{"compound": "OH-terminated amorphous SiO2 (4.1 OH nm⁻²)", "system": "reaction O-H* + O-PO(OMe)2* → (O)2PO(OMe)* + MeOH (later ligand exchange; following O-H* + PO(OMe)3 → O-PO(OMe)2* + MeOH; the grafted P is bonded to one O of the surface), slab area 1.45 nm² per cell", "method": "RPBE//r²SCAN+rVV10", "remark": "r2SCAN+rVV10 missed its lab check on barriers; one patch of a glass that a learned potential made", "activation barrier [eV]": 2.50, "reverse barrier (from the adsorbed products) [eV]": 2.12}